{"formula": "WV2", "sg": "Fd-3m", "xc": "r2SCAN", "remark": "without LO-TO splitting", "maximum zone-center phonon frequency (no LO-TO splitting) [1/cm]": 458}
{"formula": "trigonal BaLaCu2Zn2", "sg": "P-3m1", "xc": "r2SCAN+SOC", "DOS within ~0.2 eV of EF [states/eV per atom]": 0.646}
{"formula": "rhombohedral Co4P4SeS3", "sg": "R3", "case": "+2.4% biaxial strain in the (10-10) plane, other dimensions held", "xc": "r2SCAN", "strain energy Es [meV/atom]": 17.58, "mean in-plane normal stress in the tension-positive convention [GPa]": 8.173}
{"formula": "monoclinic Ba2AgAuO4", "sg": "C2/m", "xc": "PBEsol", "computed E_gap [eV]": 0.60}
{"formula": "Ca6HfS8", "sg": "Fm-3m", "xc": "PBEsol", "average electron effective mass [m₀]": 0.52}
{"formula": "trigonal ordered Si0.4375Ge0.5625", "sg": "P3m1", "xc": "PET-OMat-S (machine-learned potential)", "softest optical mode frequency at q = 0 (negative if unstable) [1/cm]": 38.34}
{"formula": "tetragonal La2RhZnC", "sg": "P4/mmm", "xc": "r2SCAN", "volumetric mass density [g/cm³]": 6.841, "mean nearest-neighbour distance [Å]": 2.507, "unit-cell parameter a [Å]": 5.361, "lattice constant c [Å]": 3.869, "average nearest-neighbor distance at the 8-coordinate Zn site [Å]": 3.306}
{"formula": "orthorhombic HfTiGe", "sg": "Ima2", "xc": "PBEsol", "enthalpy of formation [eV per atom]": -0.65}
{"formula": "hexagonal LaCuO2", "sg": "P6_3/mmc", "xc": "r2SCAN", "remark": "doubtful: two programs disagree under PBEsol", "isotropic average of the lattice thermal conductivity tensor at room temperature [W/(m·K)]": 12.18, "κL (⊥ c, 300 K) [W/(m·K)]": 11.72, "lattice thermal conductivity κL along c at room temperature [W/(m·K)]": 13.09, "isotopically pure lattice thermal conductivity κ_pure at room temperature, averaged over x, y and z [W/(m·K)]": 12.22}
{"formula": "Sc2AlN3", "sg": "P-3m1", "case": "+0.8% biaxial strain in the (0001) plane", "xc": "r2SCAN", "unit-cell parameter a [Å]": 3.116, "lattice constant c [Å]": 7.510, "volumetric mass density [g/cm³]": 4.179, "mean nearest-neighbour distance [Å]": 2.175, "smallest first-neighbour distance of aluminum [Å]": 2.121, "maximum first-shell Al–neighbour separation r_max [Å]": 2.121}
{"formula": "monoclinic BaAuAgSnGe", "sg": "C2", "xc": "HSE06", "computed E_gap [eV]": 0.00}
{"formula": "SrCa2SSe2", "sg": "Immm", "xc": "HSE06", "computed minimum direct band gap [eV]": 3.661, "hole eff. mass (directional harmonic avg.) [m₀]": 0.473, "GH [GPa]": 34.15, "E_VRH [GPa]": 83.68, "ν (Hill average)": 0.225, "polycrystalline longitudinal elastic wave velocity vl [km/s]": 5.090}